Compound & Symmetry & Functional & Result \\
\hline
GaCuHf & Immm, #71 & r²SCAN & density 10.77 g/cc; mean nearest-neighbor separation 2.555 Å; a-axis lattice constant 4.161 Å; b-axis lattice constant 6.310 Å; length of lattice vector c 7.324 Å; Ga-site bond length averaged over the 11 nearest neighbours 2.818 Å \\
ordered Hg$_{0.6}$Zn$_{0.4}$Se$_{0.4}$Te$_{0.6}$ & Imm2, #44 & r²SCAN & density 7.046 g/cc; mean nearest-neighbor separation 2.667 Å; a-axis lattice constant 4.375 Å; b-axis lattice constant 4.396 Å; Hg-site bond length averaged over the 4 nearest neighbours 2.794 Å \\
Nb$_{2}$SrS$_{6}$ & C2/m, #12 & r²SCAN & density 3.325 g/cc; mean nearest-neighbor separation 2.386 Å; a-axis lattice constant 11.93 Å; b-axis lattice constant 4.677 Å; length of lattice vector c 9.115 Å; lattice angle β of the conventional cell 113.8 deg \\
GaNiV & I4mm, #107 & r²SCAN & density 8.010 g/cc; mean nearest-neighbor separation 2.507 Å; a-axis lattice constant 2.676 Å; length of lattice vector c 10.38 Å; Ni-site bond length averaged over the 14 nearest neighbours 2.707 Å \\
Cu$_{2}$Nb$_{2}$Sr & I4/mmm, #139 & r²SCAN & density 6.644 g/cc; a-axis lattice constant 3.931 Å; length of lattice vector c 12.96 Å; Cu-site bond length averaged over the 5 nearest neighbours 2.720 Å \\
Cd3Be2SeTe4 & I-4m2 & r²SCAN & density 5.499 g/cc; mean nearest-neighbor separation 2.619 Å; a-axis lattice constant 4.262 Å; length of lattice vector c 31.40 Å; Be-site bond length averaged over the 4 nearest neighbours 2.453 Å \\
AlB$_{2}$P$_{2}$Sb & P3m1, #156 & r²SCAN & density 3.824 g/cc; mean nearest-neighbor separation 2.130 Å; a-axis lattice constant 3.604 Å; length of lattice vector c 8.971 Å; Al-site bond length averaged over the 4 nearest neighbours 2.307 Å \\
GeO & P4/nmm, #129 & rVV10 & density 4.908 g/cc; mean nearest-neighbor separation 1.937 Å; length of lattice vector c 5.605 Å \\
ZrTa$_{2}$N$_{3}$ & P6$_{3}$/mmc, #194 & r²SCAN & density 12.16 g/cc; mean nearest-neighbor separation 2.229 Å; a-axis lattice constant 2.973 Å; length of lattice vector c 17.67 Å; Zr-site bond length averaged over the 6 nearest neighbours 2.339 Å \\
GaAuZr & F$\bar{4}$3m, #216 & r²SCAN & density 9.674 g/cc; mean nearest-neighbor separation 2.712 Å; a-axis lattice constant 6.264 Å; Zr-site bond length averaged over the 4 nearest neighbours 2.712 Å \\
La$_{2}$SbSe & P4/mmm, #123 & r²SCAN & density 6.202 g/cc; mean nearest-neighbor separation 3.171 Å; a-axis lattice constant 4.495 Å; length of lattice vector c 6.341 Å; Sb-site bond length averaged over the 6 nearest neighbours 3.176 Å \\
Mg4SeTe3 & R3m & r²SCAN & density 3.647 g/cc; mean nearest-neighbor separation 2.710 Å; a-axis lattice constant 4.478 Å; length of lattice vector c 43.97 Å; Mg-site bond length averaged over the 4 nearest neighbours 2.746 Å \\